Crystal  Functional  Remark  Length of the breaking N-H bond in the transition state [Å]  Imaginary frequency of the transition state (magnitude, rigid slab) [cm-1]  Q_ads^TS (Bader, net) [e]  ΔE_ZPE‡ for the forward reaction [eV]
the reaction Ta(NH3)I5* → Ta(NH2)I5* + H* on N-terminated ε-TaN(10-11)  rev-vdW-DF2  further bonds break past the saddle  1.33  1188  -0.74  -0.16
surface dissociation step CHNH2* + * → CHNH* + H* on N/Ti-terminated TiN(100)  rev-vdW-DF2  the barrier may be too low, as DFT didn't follow the whole path  1.40  859  -0.11  -0.21